Computed values

| compound | symmetry | functional | elastic constant C13 [GPa] | elastic constant C33 [GPa] | elastic constant C44 [GPa] | largest spin moment on one atom [μB] | Poisson's ratio (Hill average) | longitudinal speed of sound in a polycrystal [km/s] |
|---|---|---|---|---|---|---|---|---|
| CoMn$_7$ | R$\bar{3}$m | r2SCAN meta-GGA | 22.28 | 219.8 | 37.83 | 3.905 | 0.268 | 4.927 |